Computed values

At the HSE06 level, LaPd2F8 (C2/m) shows a largest magnitude of the magnetisation integrated over one Pd-centred atomic sphere of 0.38 μ_B.
At the r2SCAN level, ThMn2Ge2 (I4/mmm) shows an absolute value of eQV_zz/h at the manganese nucleus of 9.52 MHz, a Mn NQR frequency ν_NQR (highest line) of 2.86 MHz, a principal EFG component Vzz at the Ge site of 10.4 ×10²¹ V/m², an EFG asymmetry parameter η at the Ge site of 0.00, an absolute value of eQV_zz/h at the germanium nucleus of 49.2 MHz and a Ge NQR frequency ν_NQR (highest line) of 8.21 MHz.
At the r2SCAN level, FeCu2Zn (P4mm) shows a σ_abs/V for a small spherical nanoparticle in water at λ = 400–700 nm of 20 μm²/μm³ and a σ_abs/V for a small spherical nanoparticle in water at λ = 700–1350 nm of 3.9 μm²/μm³.
At the r2SCAN level, Sr2AgIn3Sn4 (P-4m2) shows a mass density of 6.21 g cm⁻³.